crystal, symmetry, system, functional, remark, ΔE_sub [eV]
Hf4CN2, I4/mmm, "S substituting for N, 1 in 10", LDA, -, 1.92
B27 TiSi, -, "antimony substitutional on silicon (Sb_Si), 1 of 16 replaced", r²SCAN, doubtful: it includes the strain energy of another functional's geometry, 1.91
monoclinic B3Al2P5, Cm, "titanium substitutional on aluminum (Ti_Al) (site 1 of 2), 1 of 6 replaced", PBE, -, 0.25
hexagonal CaFCl, P6_3/mmc, "lanthanum substitutional on calcium (La_Ca), 1 of 8 replaced", PBE, doubtful: it includes the strain energy of another functional's geometry, 1.72
tetragonal AlBN2, P-4m2, "zinc substitutional on aluminum (Zn_Al), 1 of 8 replaced", PBE+D3, doubtful: it includes the strain energy of another functional's geometry, 3.78
defect chalcopyrite ZnGa2Te4, -, "lead substitutional on gallium (Pb_Ga) (site 1 of 2), 1 of 10 replaced", PET-OMAD-S (machine-learned potential), -, 1.07
SrTiO3, Pm, "Ni substituting for Ti, 1 in 6", r²SCAN, doubtful: it includes the strain energy of another functional's geometry, 8.21
trigonal In2GaSbAs2, P3m1, "germanium substitutional on arsenic (Ge_As) (next to 3 Ga and 1 In), 1 of 8 replaced", PET-OMAD-S (machine-learned potential), -, 0.63
YRu2Si2, I4/mmm, "Hf substituting for Y, 1 in 5", SevenNet-0 (machine-learned potential), -, 0.77
monoclinic In3As2Sb, Pm, "cadmium substitutional on indium (Cd_In) (site 3 of 6), 1 of 12 replaced", WC, doubtful: it includes the strain energy of another functional's geometry, 0.63
rhombohedral Ni4AuCuSn2, R-3m, "lithium substitutional on nickel (Li_Ni) (next to 3 Au, 1 Cu, 6 Ni and 4 Sn), 1 of 16 replaced", PBEsol, -, -0.63
rhombohedral ScGeSbTe4, R3m, "magnesium substitutional on antimony (Mg_Sb), 1 of 4 replaced", r2SCAN+rVV10, -, -2.14
cubic In4SbAs3, P-43m, "tin substitutional on antimony (Sn_Sb), 1 of 4 replaced", PET-OMAD-S (machine-learned potential), -, 0.78
ilmenite-type MgGeO3, R-3, "Zn substituting for Mg, 1 in 8", r²SCAN, -, 2.91
monoclinic Ge3Si7, Cm, "arsenic substitutional on silicon (As_Si) (site 6 of 7), 1 of 21 replaced", PW91, doubtful: it includes the strain energy of another functional's geometry, 0.51
monoclinic In4AlSb5, Cm, "silicon substitutional on indium (Si_In) (site 1 of 4), 1 of 12 replaced", MACE-MPA-0 (machine-learned potential), -, 1.02
triclinic SnSi3, P1, "boron substitutional on silicon (B_Si) (site 9 of 9), 1 of 18 replaced", r²SCAN, doubtful: it includes the strain energy of another functional's geometry, 0.04
Ti2GeSi3, P2, "As substituting for Ge (site 1 of 2), 1 in 6", PBEsol, -, -0.31
trigonal TiSi2C3, P3m1, "tantalum substitutional on titanium (Ta_Ti) (site 1 of 2), 1 of 8 replaced", PBE, doubtful: it includes the strain energy of another functional's geometry, 0.85
cubic KAgGeF6, F-43m, "indium substitutional on germanium (In_Ge), 1 of 4 replaced", PBE+D3(BJ), doubtful: it includes the strain energy of another functional's geometry, 1.12
rhombohedral Au5Sn, R32, "indium substitutional on tin (In_Sn), 1 of 4 replaced", PBE, doubtful: it includes the strain energy of another functional's geometry, -0.12
monoclinic Ga2PAs, C2, "germanium substitutional on phosphorus (Ge_P) (site 3 of 3), 1 of 9 replaced", SevenNet-0 (machine-learned potential), -, 0.96
WHfSe2Te2, P-6m2, "Bi substituting for Te, 1 in 8", LDA, doubtful: it includes the strain energy of another functional's geometry, 0.10
Zr2CS MAX phase, -, "chlorine substitutional on sulfur (Cl_S), 1 of 8 replaced", LDA, doubtful: it includes the strain energy of another functional's geometry, 1.07
cubic SnSi7, P-43m, "boron substitutional on silicon (B_Si) (next to 4 Si), 1 of 28 replaced", optB88-vdW, doubtful: it includes the strain energy of another functional's geometry, 0.71
orthorhombic Al2GaBNP3, Amm2, "silicon substitutional on nitrogen (Si_N), 1 of 4 replaced", PBEsol+D3, doubtful: it includes the strain energy of another functional's geometry, 3.20
LaYAl2O6, R32, "Pb substituting for Al, 1 in 8", PBE, doubtful: it includes the strain energy of another functional's geometry, 8.23
HfZr2TiN4, P2/m, "Pb substituting for Zr (site 2 of 2), 1 in 8", MACE-MPA-0 (machine-learned potential), -, 6.67
C14 ScOs2, -, "titanium substitutional on scandium (Ti_Sc), 1 of 12 replaced", optB86b-vdW, doubtful: it includes the strain energy of another functional's geometry, 0.73
monoclinic As2Te3, C2/m, "germanium substitutional on arsenic (Ge_As) (next to 6 Te), 1 of 12 replaced", r2SCAN+rVV10, -, 0.15
monoclinic InGaAl2P4, Pm, "lead substitutional on indium (Pb_In), 1 of 4 replaced", LDA, doubtful: it includes the strain energy of another functional's geometry, 1.64
Ge3Si3C2, P3m1, "Sb substituting for Ge (next to 1 Ge and 3 Si), 1 in 12", PBE+D3, doubtful: it includes the strain energy of another functional's geometry, 1.32